DFT results

## Tl2MgMnO6 in R3, No. 146
r²SCAN results
effective mass of holes in the a–b plane: 4.3 m_e
mh* along c: 6.3 m_e

## BaLa4Cr4TiO15 in C2/c, No. 15
r2SCAN+U results
effective hole mass along a direction tilted 3° from the normal to the b–c plane: 4.1 m_e
hole effective mass at 3° from the c axis: 11 m_e

## LiAgSr2Br6 in R3
r2SCAN+rVV10 results
effective mass of holes in the a–b plane: 4.9 m_e
mh* along c: 2.2 m_e

## RbLaSe2 in R-3m, No. 166
r2SCAN+rVV10 results
effective mass of holes in the a–b plane: 0.87 m_e
mh* along c: 3.5 m_e

## DyTaO4 in P2/c, No. 13
r²SCAN results
hole effective mass at 37° from the c axis: 1.3 m_e
hole mass along the b-axis: 3.2 m_e
effective hole mass along a direction tilted 37° from the normal to the b–c plane: 4.1 m_e

## olivine-type CaMnGeO4
r2SCAN+U results
hole mass along the b-axis: 7.1 m_e
hole eff. mass (a direction): 22 m_e
mh* along c: 25 m_e

## C7H6N2S3 in P21/c, No. 14
r2SCAN+rVV10 results
hole effective mass at 16° from the normal to the ab plane: 0.80 m_e
hole mass along the b-axis: 3.1 m_e
hole band mass in a direction inclined at 16° to [100]: 4.8 m_e

## BiGaF6 in R-3, No. 148
r²SCAN results
effective mass of holes in the a–b plane: 3.6 m_e
mh* along c: 2.0 m_e